| Crystal | Space group | System | Method | Remark | Result |
|---|---|---|---|---|---|
| InP (indium(III) phosphide) | F-43m, #216 | Cd on In's site at the coherent twin boundary on (111), rotational twin, defect charge q = -1 | r2SCAN (VASP) | - | Bader charge of Cd (on the site nearest the fault plane) 0.6 e; shortest Cd-P distance (on the site nearest the fault plane) 2.565 Å; displacement of Cd off its site (on the site nearest the fault plane) 0.00 Å; Bader charge of Cd (far from the fault) 0.6 e; shortest Cd-P distance (far from the fault) 2.562 Å; displacement of Cd off its site (far from the fault) 0.00 Å |
| InGaZnO₄ (amorphous, low density, 4.75 g/cm³) | - | O atom (bonded to 2 In, 1 Ga and 1 Zn at 1.87 to 2.46 Å), quenched, defect-free, sample ID 3 | r2SCAN with semicore states | such values missed their lab check; a learned potential made the glass | quadrupole coupling C_Q of ¹⁷O 4.01 MHz |
| NiSi₂ (nickel disilicide) | Fm-3m, #225 | randomly placed Ni atoms on Si sites, 12.1 defects per 100 lattice sites, i.e. 18% of the Si sublattice | PBEsol | - | typical distance from Ni to the nearest Ni 2.41 Å; typical distance from Ni to the nearest Si 2.26 Å; typical distance from Si to the nearest Si 2.64 Å |
| splitting of surface-bound AlH(acac) into AlH and acac adsorbates on the CoAl(110) surface terminated by aluminum and cobalt | - | acac: acetylacetonate | RPBE//rev-vdW-DF2 | this method puts whole depositions too far uphill | reaction energy (each species adsorbed separately) 2.05 eV |
| diamond cubic elemental silicon | Fd-3m, #227 | defect pair of an interstitial N atom and a substitutional Sn dopant (Nᵢ–Sn_Si), ground-state structure at each charge state q | HSE06 | - | relaxation volume (charge -1, Fermi level at the valence band top) 13.4 Å³; relaxation volume (charge -1, Fermi level at the conduction band bottom) 16.2 Å³; slope of the formation energy with tensile biaxial strain in the (001) plane (charge -1, Fermi level at the valence band top, minimum over orientations) -196 meV/%; slope of the formation energy with tensile biaxial strain in the (001) plane (charge -1, Fermi level at the valence band top, maximum over orientations) 83 meV/%; slope of the formation energy with tensile strain under uniaxial stress along [110] (charge -1, Fermi level at the valence band top, minimum over orientations) -119 meV/%; slope of the formation energy with tensile strain under uniaxial stress along [110] (charge -1, Fermi level at the valence band top, maximum over orientations) 101 meV/% |
| amorphous SiOCN with 11 at.% H (Si₄₀O₄₀N₁₈C₁₀H₁₄ model) | - | reaction Si-N + H2O → Si-OH + H-N of one molecule with one Si-N bond, at one 1.73 Å bond picked for a low transition state, with the attacked Si bonded to 2 O, 1 N and 1 C, and the leaving N to 3 Si at angles of 107° and 135° to the bond, in the product | r2SCAN+rVV10 | the glass is a bond-switching model; the attacked bond doesn't fully break | distance from the attacked Si to the leaving N 1.97 Å; distance from the attacked Si to the molecule's O 1.72 Å; distance from the molecule's O to the transferred H 2.12 Å; distance from the leaving N to the transferred H 1.02 Å |
| gaseous IO2 | - | name: iodine dioxide | binary-encounter-Bethe (BEB) theory on Hartree-Fock orbitals with an ωB97M-V threshold | not checked against measurements; its ionization threshold is unsure | total electron-impact ionization cross section at 100 eV 6.54 Å²; total electron-impact ionization cross section at 200 eV 5.44 Å²; total electron-impact ionization cross section at 500 eV 3.32 Å²; total electron-impact ionization cross section at 1000 eV 2.04 Å² |
| amorphous InGaZnO_x (In/Ga/Zn molar ratio 4/2/3) | - | In atom (bonded to 6 O; 3.78 Å from the defect) at interstitial H (charge -1; as H on metal; nearest metals Zn at 1.7 Å, In at 2.0 Å, Ga at 2.5 Å, Zn at 3.0 Å and In at 3.1 Å) | r2SCAN | not checked against measurements; a learned potential made the glass; usually not the lowest form at this charge; includes a lasting rearrangement of the glass; without the cell's charged background, about 0.2 eV higher per unit of positive charge; with the core hole its sign may differ | initial-state In 1s binding-energy shift (relative to its element's mean in the defect-free film) 0.10 eV; initial-state In 1s binding-energy shift (relative to the same atom without the defect) 0.08 eV |
| tetragonal (P4mm) BaTiO₃(001) sandwiched between RuO₂-terminated SrRuO₃(001) electrodes under short-circuit conditions | - | 17 cation planes thick, ending in BaO, cubic perovskite SrRuO3 strained to fit the film, abrupt single-domain model, with Pb in place of all the outermost cations at its top interface, polarized away from the top interface | PBEsol on r2SCAN+rVV10 geometries | not checked against measurements; a band edge is near the Fermi level in r2SCAN+rVV10, so carriers may spill into the film | out-of-plane electric field in the film (negative if it opposes the polarization) -1.9 MV/cm |
| gaseous HfCl(NH2)2 | - | name: diamidochlorohafnium | binary-encounter-Bethe (BEB) theory on Hartree-Fock orbitals with an ωB97M-V threshold | not checked against measurements; Hartree-Fock's electronic state may differ from DFT's | total electron-impact ionization cross section at 50 eV 12.3 Å²; total electron-impact ionization cross section at 70 eV 12.9 Å²; total electron-impact ionization cross section at 100 eV 12.4 Å²; total electron-impact ionization cross section at 200 eV 9.78 Å²; total electron-impact ionization cross section at 500 eV 5.72 Å²; total electron-impact ionization cross section at 1000 eV 3.46 Å² |
| fluorinated monoclinic HfO2(-111), with 18.3 F per nm² | - | reaction Hf(CH3CN)* + 4 F* → Hf vacancy + HfF4(CH3CN)(g) at a top Hf atom (originally bonded to already come out onto the surface, 6.3 Å from its site, and has 6 F), in a rebuilt form of the surface, 1.31 nm² cell | RPBE//r2SCAN+rVV10 | not checked against measurements; the surface has many rebuilt forms, and lower ones may exist; the surface is metastable, as it has a lower form | desorption energy of the etch product 0.22 eV |
| zincblende SiGe | F-43m, #216 | interstitial Cu atom (Cuᵢ), an ordered alloy, charge 0, spin 1/2, about Td symmetry, nucleus: Ge with 4 Si at 2.40 Å, 4.81 Å from the atom with the most spin, mean of 4 alike | HSE06 | probably depends on the cell's size | net spin on the atom (in its Voronoi cell) 0.002 electrons; net s spin on the atom (in its PAW sphere) 0.002 electrons; net p spin on the atom (in its PAW sphere) -0.001 electrons |
| Me2AlCl on bare NiAl(110) | - | adsorbed as the whole molecule, 1.08 per square nanometre | vdW-DF2 | the same calculation in r2SCAN+rVV10 missed its lab check; counts from the monomer, though the vapour can be largely dimers | adsorption energy (negative if bound) -0.62 eV |
| gaseous CFClBrI | - | name: bromochlorofluoroiodomethane | ωB97M-V//ωB97X-D3(BJ) | - | I 5p share of the extra electron's orbital in the relaxed anion 43 %; C 2p share of the extra electron's orbital in the relaxed anion 19 %; C 2s share of the extra electron's orbital in the relaxed anion 16 %; Br 4p share of the extra electron's orbital in the relaxed anion 8 %; Cl 3p share of the extra electron's orbital in the relaxed anion 6 %; share of the extra electron's orbital in the relaxed anion that lies outside the free atoms' occupied shells 4 % |
| MoO₂Cl₂ + Si₂Cl₆ → MoO₂(SiCl₃)Cl + SiCl₄ (silylation, gas phase) | - | - | transition-state theory with Eckart tunneling on ωB97M-V//ωB97X-D3(BJ) | not checked against measurements | log10 of the rate constant in cm³ molecule⁻¹ s⁻¹ (100 °C, high-pressure limit) -48.0; log10 of the rate constant in cm³ molecule⁻¹ s⁻¹ (200 °C, high-pressure limit) -41.2; log10 of the rate constant in cm³ molecule⁻¹ s⁻¹ (300 °C, high-pressure limit) -36.7; log10 of the rate constant in cm³ molecule⁻¹ s⁻¹ (400 °C, high-pressure limit) -33.6 |
| the Σ3 (22-1)/(001)[1-10] asymmetric tilt grain boundary in bcc Mo | - | - | r2SCAN | this method missed its lab check | grain boundary energy 1.408 J/m²; excess volume per area 0.15 Å |
| gaseous AlMe3(py)⁺ | - | doublet, cation of: trimethyl(pyridine)aluminium | ωB97X-D3(BJ) | - | Hirshfeld charge on the Al atom 0.54 e; least positive Hirshfeld charge on one methyl ligand -0.12 e; most positive Hirshfeld charge on one methyl ligand 0.23 e; Hirshfeld charge on the pyridine ligand 0.48 e; Hirshfeld spin population on the Al atom 0.12; lowest Hirshfeld spin population on one methyl ligand 0.05 |
| Rh_5 cluster adsorbed on W(110) | - | most stable configuration found, no reaction with the surface | RPBE | the same calculation in r2SCAN+rVV10 missed its lab check | binding energy per atom against isolated adatoms (positive if bound) 0.11 eV; energy to detach one atom as an isolated adatom 0.19 eV; energy per atom relative to the bulk metal -0.87 eV; binding energy per atom against free atoms (positive if bound) 5.86 eV; energy to split into adsorbed clusters of 3 and 2 atoms 0.41 eV |
| gaseous Co(OAc) | - | name: (acetato)cobalt | B2GP-PLYP-D3(BJ)//ωB97X-D3(BJ) | not checked against measurements; spin-contaminated; an electronic state is unsure | vertical ionization energy 7.18 eV; adiabatic ionization energy 6.94 eV; vertical electron affinity 1.09 eV; adiabatic electron affinity (the anion is rearranged) 1.40 eV |
| AuAl | P2₁/m, #11 | stoichiometric composition, β = 92° | RPBE + transition-state theory with r2SCAN vibrations | the same calculation in r2SCAN missed its lab check on diffusion in compounds; a lower path may exist | Arrhenius activation energy at 300 °C of the net-transport (not tracer) diffusivity of whole formula units (across (100)) 1.76 eV; log10 of the net-transport (not tracer) diffusivity of whole formula units in cm²/s at 100 °C (across (100)) -24.1; log10 of the net-transport (not tracer) diffusivity of whole formula units in cm²/s at 300 °C (across (100)) -15.9; log10 of the net-transport (not tracer) diffusivity of whole formula units in cm²/s at 400 °C (across (100)) -13.6 |
| aqueous [Ce(H3SiO4)(OH)(H2O)6]⁺ | - | square antiprismatic, doublet, ligand bound by 1 O, protonated at O ×3; ligand, in any protonation state: silicate | ωB97M-V/SMD//B3LYP-D4 with 12 explicit outer waters | - | total intrinsic atomic orbital charge on the outer waters 0.15 e |
| uncovered monoclinic ZrO₂ (-111) | - | reaction Zr* + 4 Hacac(g) → Zr vacancy holding 4 H + Zr(acac)4(g) at a top Zr atom (originally bonded to 6 O), 1.33 nm^2 surface supercell | r2SCAN+rVV10 | this method missed its lab check on which materials etch | overall reaction energy per atom removed -2.40 eV |
| rhombohedral lanthanum aluminum oxide | - | Cu-for-Al substitution (Cu_Al), ground-state structure at each charge state q | HSE06 | rough, as the host's stress is far from linear; the supercell may bias an open shell's anisotropy; not checked against measurements | lowest principal value of the elastic dipole (positive if it expands the crystal) (charge -1, Fermi level at the valence band top) 8.8 eV; middle principal value of the elastic dipole (positive if it expands the crystal) (charge -1, Fermi level at the valence band top) 11.4 eV; highest principal value of the elastic dipole (positive if it expands the crystal) (charge -1, Fermi level at the valence band top) 12.4 eV |
| zinc-blende GaAs | F-43m | Hf on Ga's site, charge +1, no free-carrier scattering, 1e20 defects/cm³ | HSE06 (partly with r2SCAN force constants) + T-matrix and Boltzmann transport | the same calculation in r2SCAN missed its lab check on dopants that give free carriers; the defect's scattering is probably a little low; from a small supercell, whose images affect the defect strongly | reduction of the lattice thermal conductivity at 300 K 50 %; added thermal resistivity at 300 K 22 m K/kW |
| CH₃C(CH₂)C(CH₂)CH₂(ads) → CH₃C(CH)C(CH₂)CH₂(ads) + H(ads) on Al-terminated RuAl(100) | - | - | harmonic transition-state theory on RPBE//rev-vdW-DF2 | - | log10 of the forward rate constant in s⁻¹ (200 °C) 0.2; log10 of the forward rate constant in s⁻¹ (300 °C) 2.5; log10 of the forward rate constant in s⁻¹ (400 °C) 4.1; log10 of the backward rate constant in s⁻¹ (300 °C, per site at unit coverages) 3.9 |
| C | Fd-3m | recoiling C atom, bonded to 4 C, 184-atom cell at 0 K, kicked along [-0.04 -0.73 1], 35° from pointing at a bonded neighbour, on a line that passes 0.4 Å from the C atom 2.5 Å ahead | r2SCAN molecular dynamics | not checked against measurements; from the kinematics of one head-on collision with a free atom | minimum H ion energy to give the threshold recoil (for any lasting damage) 91.0 eV; minimum He ion energy to give the threshold recoil (for any lasting damage) 34.7 eV; minimum B ion energy to give the threshold recoil (for any lasting damage) 26.1 eV; minimum F ion energy to give the threshold recoil (for any lasting damage) 27.4 eV; minimum Ar ion energy to give the threshold recoil (for any lasting damage) 36.6 eV; minimum As ion energy to give the threshold recoil (for any lasting damage) 54.6 eV |
| polar orthorhombic (Pca21) ZrO2 with Ca on 3.12% of the cation sites, compensating vacancies on 1.56% of the O sites and uncompensated vacancies on 1.56% of the O sites | - | stress-free, one quasi-random Zr31CaO62 cell, uniform polarization reversal through the tetragonal structure | r2SCAN+rVV10 | - | mean travel of the anions relative to the cations 0.539 Å; effective charge of an anion over its travel -1.97 e |
| amorphous InGaZnO_x (In/Ga/Zn molar ratio 1/1/2) | - | In atom (with a share of the trapped electrons; neighbours O at 2.17, 2.19, 2.23 and 2.28 Å; nearest metal Zn at 2.66 Å; 1.89 Å from the defect) at an O vacancy (charge 0; the missing O was bonded to 1 In, 1 Ga and 2 Zn; nearest metals Zn at 1.6 Å, In at 1.9 Å, Zn at 2.3 Å, Ga at 2.5 Å and Zn at 3.2 Å) | HSE06 on r2SCAN geometries | such values missed their lab check, which had only other elements; a learned potential made the glass; it may ionize in a larger cell; includes a lasting rearrangement of the glass | quadrupole coupling C_Q of ¹¹⁵In -242 MHz; field-gradient asymmetry η 0.81 |
| clean Pt(111) | - | one impact of a neutral 4 eV Xe atom, θi = 45° from the normal, impact parameters b1 = 1.59 Å and b2 = 1.69 Å (both top-layer Pt), Ts = 0 K, depth = 0 at the topmost host atom, negative above | r2SCAN molecular dynamics | one trajectory, not a mean | kinetic energy of the slab (at 431.3 fs) 0.62 eV; kinetic energy of the slab (at 473.3 fs) 0.46 eV |
| gaseous OsO2 | - | name: osmium dioxide | ωB97M-V//ωB97X-D3(BJ) | - | Os 5d share of the orbital emptied by vertical ionization 70 %; Os 6s share of the orbital emptied by vertical ionization 18 %; O 2p share of the orbital emptied by vertical ionization 11 %; root-mean-square radius of the orbital emptied by vertical ionization 1.3 Å |
| La/F co-substituted polar orthorhombic HfO₂, La at 6.25% of the cation sublattice and F at 3.12% of the anion sublattice | - | zero stress, one Hf₃₀La₂O₆₂F₂ SQS supercell, coherent switching path through the t-phase | PBEsol | not checked against measurements; the tetragonal structure is distorted | switching barrier 63.4 meV per formula unit; energy of the reversed state relative to the start, with the dopants left in place 12.7 meV per formula unit; spontaneous polarization (half the charge switched along c) 48.7 μC/cm² |
| wurtzite AlN doped with Si (6.25% of cation sites), charge-compensated by cation vacancies (2.08% of cation sites) | - | film orientation (0001), -3% biaxial strain, Al₄₄Si₃N₄₈ simulation cell, one quasi-random structure | r2SCAN+rVV10 | this method missed its lab check | electromechanical coupling kt² 2.9 % |